Formula, Symmetry, System, Functional, Remark, Ionisation energy [eV]
BiSbTe₃, "R3m, No. 160", "isolated sheet, 3 layers", HSE03, doubtful, 5.09